{"formula": "Ru5NiNb6", "sg": "C2/m", "xc": "r²SCAN", "mean atoms-in-molecules (AIM) charge on Nb [e]": 1.06, "mean atoms-in-molecules (AIM) charge on Ni [e]": -0.77, "mean atoms-in-molecules (AIM) charge on Ru [e]": -1.12}